Calculated properties

rev-vdW-DF2//r2SCAN+rVV10 run on non-crystalline SiO2 with 4.1 surface OH groups per square nanometer, reaction O-H* + MoOCl4 → O-MoOCl3* + HCl at a full inhibitor layer of bis(dimethylamino)dimethylsilane (bound by SiMe2(NMe2)2 + H* → SiC4H12N* + C2H7N; 2.1 per nm²), less one molecule per cell,, surface cell area 1.45 nm² (remark: not checked against measurements; one patch of a glass that a learned potential made; the reference layer relaxed to a lower form; the slab has a lower form) finished: transition-state energy (relative to the separated reactants) = 0.35 eV, shift of the transition-state energy by the inhibitor (inhibited less uninhibited surface, each at its best site) = 0.63 eV, reaction energy (from the separated reactants to the adsorbed products) = -0.24 eV, reaction energy (from the separated reactants to the separated products) = 0.10 eV
rev-vdW-DF2//r2SCAN+rVV10 run on Mo(110) (clean surface), reaction [CH3O3S]* + MoO2Cl2 → Cl* + [CH3O3S]MoO2Cl* at a full inhibitor layer of methanesulfonic acid (bound by MeSO3H → CH3SO3* + ½ H2; 5.9 per nm²), surface cell area 1.54 nm² (remark: not checked against measurements; the top may be a constrained point on the way into the layer) finished: transition-state energy (relative to the separated reactants) = 1.17 eV, activation barrier (from the adsorbed state) = 1.95 eV
HSE06-D3(BJ)//r2SCAN+rVV10 run on non-crystalline HfO2 with 6.7 surface OH groups per square nanometer, reaction MoO2Cl2 → MoO2Cl* + Cl* at a full inhibitor layer of acetylacetone (enol) (bound by Hacac + OH* → C5H7O2* + H2O; 3.3 per nm²), surface cell area 1.19 nm² (remark: not checked against measurements; from a constrained structure, not a true saddle; one patch of a glass that a learned potential made; the top may be a constrained point on the way into the layer) finished: transition-state energy (relative to the separated reactants) = 0.09 eV, shift of the transition-state energy by the inhibitor (inhibited less uninhibited surface, each at its best site) = 1.93 eV
rev-vdW-DF2//r2SCAN+rVV10 run on W(110) (clean surface), reaction Zr(NMe2)4 → C8H23N4Zr* + H* (by C-H scission; Zr(NMe2)4 = tetrakis(dimethylamido)zirconium) at a full inhibitor layer of acetylacetone (enol) (bound by Hacac → C5H7O2* + ½ H2; 2.7 per nm²), surface cell area 1.48 nm² (remark: not checked against measurements; an unconfirmed saddle) finished: transition-state energy (relative to the separated reactants) = 1.35 eV, activation barrier (from the adsorbed state) = 2.00 eV, shift of the transition-state energy by the inhibitor (inhibited less uninhibited surface, each at its best site) = 4.56 eV
r2SCAN+rVV10 run on amorphous Y2Si2O7, reaction Si-O + H2O → Si-OH + H-O of one molecule with one Si-O bond, lowest found in a search over such bonds (remark: barely checked against measurements; a learned potential made the glass; probably about 0.2 eV too low, to judge by coupled cluster on molecules; the search is unsure in glasses with a metal; the molecule may have easier ways to react; the attacked bond doesn't fully break; includes a lasting rearrangement of the glass; a higher saddle may lie on the way) finished: transition-state energy (relative to the free gas and the empty glass) = -0.06 eV
HSE06-D3(BJ)//r2SCAN+rVV10 run on non-crystalline TiO2 with 4.1 surface OH groups per square nanometer, reaction Ru(tmm)(CO)3 → Ru(tmm)(CO)2* + CO (Ru(tmm)(CO)3 = tricarbonyl(trimethylenemethane)ruthenium) at a full inhibitor layer of butanethiol (bound by BuSH + OH* → C4H9S* + H2O; 2.7 per nm²), less one molecule per cell,, surface cell area 1.46 nm² (remark: not checked against measurements; from a constrained structure, not a true saddle; one patch of a glass that a learned potential made) finished: transition-state energy (relative to the separated reactants) = 1.25 eV, activation barrier (from the adsorbed state) = 1.94 eV, shift of the transition-state energy by the inhibitor (inhibited less uninhibited surface, each at its best site) = 0.45 eV
r2SCAN on r2SCAN+rVV10 geometries run on amorphous hydrogenated silicon nitride (SiN:H) with 20 atomic percent hydrogen (simulation cell Si44N62H26), reaction Si-H + HF → Si-F + H2 of one molecule with one Si-H bond, one 1.47 Å bond sampled as typical, leaving H initially bonded to 1 Si, attacked Si lying 1.47 Å from its H neighbour and 1.74, 1.75 and 1.77 Å from its three N neighbours (remark: barely checked against measurements; the glass is a bond-switching model; probably about 0.2 eV too low, to judge by coupled cluster on molecules) finished: transition-state energy (relative to the free gas and the empty glass) = 1.35 eV, activation barrier (from the molecule's lowest state beside the bond) = 1.97 eV
r2SCAN on r2SCAN+rVV10 geometries run on organosilica glass (SiCOH) with Si:CH3 = 3:2 (model composition Si27C18O45H54), reaction Si-O + H2O → Si-OH + H-O of one molecule with one Si-O bond, at a typical Si–O–Si linkage of 150°, breaking bond 1.62 Å, target Si bonded to 3 O and 1 C, leaving O to 2 Si (remark: barely checked against measurements; the glass is a bond-switching model; probably about 0.2 eV too low, to judge by coupled cluster on molecules) finished: transition-state energy (relative to the free gas and the empty glass) = 1.65 eV, activation barrier (from the molecule's lowest state beside the bond) = 1.81 eV
ωB97M-V//r2SCAN+rVV10 run on non-crystalline Al2O3 with 7.2 surface OH groups per square nanometer, reaction GaCl3 → GaCl2* + Cl*, surface cell area 1.11 nm² (remark: r2SCAN+rVV10 missed its lab check on barriers; a higher saddle may lie on the way; one patch of a glass that a learned potential made; other bonds change too; the slab has a lower form) finished: transition-state energy (relative to the separated reactants) = -1.89 eV
rev-vdW-DF2//r2SCAN+rVV10 run on bare Cu(111), reaction HfCp(NMe2)3 → C11H22HfN3* + H* (by C-H scission; HfCp(NMe2)3 = (cyclopentadienyl)tris(dimethylamido)hafnium) at a full inhibitor layer of benzotriazole (bound by benzotriazole → C6H4N3* + ½ H2; 4.7 per nm²), less one molecule per cell,, 1.48 nm² cell (remark: not checked against measurements; the inhibitors move aside, over an unknown barrier) finished: transition-state energy (relative to the separated reactants) = 1.73 eV, activation barrier (from the adsorbed state) = 2.40 eV, shift of the transition-state energy by the inhibitor (inhibited less uninhibited surface, each at its best site) = 2.07 eV
optB88-vdW//r2SCAN+rVV10 run on amorphous Si3N4 with 4.3 NH2 and 4.3 NH per nm², carrying the product of N-H* + Ru(EtCp)(dmpd) → N-Ru(EtCp)* + Hdmpd, reaction Ru(EtCp)* + H2 → RuH* + EtCpH, surface cell area 1.16 nm² (remark: not checked against measurements; a lower path may exist; its edge-sharing tetrahedra may be unusually reactive; one patch of a glass that a learned potential made; the precursor's own reaction is doubtful; the reference surface relaxed to a lower form; the slab has a lower form; the surface rearranged as it relaxed) finished: transition-state energy (relative to the separated reactants) = 0.70 eV
r2SCAN+rVV10 run on bare Co(0001), reaction Hf(NMe2)4 → Hf(NMe2)3* + NMe2* (Hf(NMe2)4 = tetrakis(dimethylamido)hafnium) at a full inhibitor layer of 3-hexyne (bound by hexyne → C6H9* + ½ H2; 3.4 per nm²), 1.47 nm² cell (remark: not checked against measurements; from a constrained structure, not a true saddle) finished: transition-state energy (relative to the separated reactants) = 2.72 eV, activation barrier (from the adsorbed state) = 3.47 eV
rev-vdW-DF2//r2SCAN+rVV10 run on bare Ru(0001), reaction HfCp(NMe2)3 → Hf(C5H5)(NMe2)2* + NMe2* (HfCp(NMe2)3 = (cyclopentadienyl)tris(dimethylamido)hafnium) at a full inhibitor layer of butylamine (bound by BuNH2 → C4H10N* + ½ H2; 2.5 per nm²), 1.57 nm² cell (remark: not checked against measurements; an unconfirmed saddle; the inhibitors move aside, over an unknown barrier) finished: transition-state energy (relative to the separated reactants) = 1.71 eV, activation barrier (from the adsorbed state) = 2.44 eV, shift of the transition-state energy by the inhibitor (inhibited less uninhibited surface, each at its best site) = 3.48 eV
PBE0-D3(BJ) on r2SCAN+rVV10 geometries run on organosilicate glass (SiCOH) with 25% of its bridges as Si-CH2-Si (Si32C16O48H32 model), reaction Si-C + HCl → Si-Cl + H-C of one molecule with one Si-C bond, average of 3 typical bonds (remark: barely checked against measurements; the glass is a bond-switching model; probably about 0.2 eV too low, to judge by coupled cluster on molecules) finished: transition-state energy (relative to the free gas and the empty glass) = 1.70 eV, activation barrier (from the molecule's lowest state beside the bond) = 1.98 eV
optB88-vdW//r2SCAN+rVV10 run on clean TiN(100), reaction Ru(C6H6)(chd) → Ru(chd)* + C6H6* (Ru(C6H6)(chd) = (benzene)(1,3-cyclohexadiene)ruthenium) at a full inhibitor layer of butanethiol (bound by BuSH → C4H9S* + ½ H2; 5.6 per nm²), less one molecule per cell,, surface cell area 1.78 nm² (remark: not checked against measurements; from a constrained structure, not a true saddle; its electronic state is in doubt; the inhibitors move aside, over an unknown barrier; the reference layer relaxed to a lower form) finished: transition-state energy (relative to the separated reactants) = 3.62 eV, activation barrier (from the adsorbed state) = 4.43 eV, shift of the transition-state energy by the inhibitor (inhibited less uninhibited surface, each at its best site) = 4.60 eV
HSE06-D3(BJ)//r2SCAN+rVV10 run on amorphous WO3 surface bearing 4.1 OH groups per square nanometer, a model of the native oxide on W metal, reaction O-[C5H13O2Si]* + Ru(EtCp)2 → O-Ru(EtCp)* + [C5H13O2Si]EtCp (Ru(EtCp)2 = bis(ethylcyclopentadienyl)ruthenium) at a full inhibitor layer of trimethoxy(propyl)silane (bound by Si(nPr)(OMe)3 + H* → SiC5H13O2* + CH4O; 2.0 per nm²), surface cell area 1.46 nm² (remark: not checked against measurements; a structure isn't fully relaxed; from a constrained structure, not a true saddle; one patch of a glass that a learned potential made) finished: transition-state energy (relative to the separated reactants) = 5.15 eV, activation barrier (from the adsorbed state) = 6.03 eV
r2SCAN on r2SCAN+rVV10 geometries run on OSG (SiCOH) with one methyl group per three Si atoms (modeled as Si30C10O55H30), reaction Si-CH3 + H2O → Si-OH + CH4 of one molecule with one Si-CH3 bond, min. found across such bonds (remark: barely checked against measurements; the glass is a bond-switching model; probably about 0.2 eV too low, to judge by coupled cluster on molecules) finished: transition-state energy (relative to the free gas and the empty glass) = 1.60 eV
r2SCAN on r2SCAN+rVV10 geometries run on As2Se3 with an amorphous structure, reaction As-Se + H2O → As-OH + H-Se of one molecule with one As-Se bond, min. found across such bonds (remark: barely checked against measurements; a learned potential made the glass; probably about 0.2 eV too low, to judge by coupled cluster on molecules; the molecule may have easier ways to react; includes a lasting rearrangement of the glass) finished: transition-state energy (relative to the free gas and the empty glass) = 0.68 eV
rev-vdW-DF2//r2SCAN+rVV10 run on Si(100)-(2×1), with one H on each dimer atom, etch step (*Si)SiI3 + I(g) → *Si• + SiI4(g) (I• breaking the last Si-Si back bond; once the site has reacted with 2 HI), 1.18 nm² cell (remark: r2SCAN+rVV10 missed its lab check on barriers; a barrierless path may exist; a lower path may exist; its electronic state is in doubt; other bonds change too; semilocal DFT tends to lower or remove radicals' barriers; without the halogen atom's spin-orbit coupling) finished: transition-state energy (relative to the separated reactants) = 0.37 eV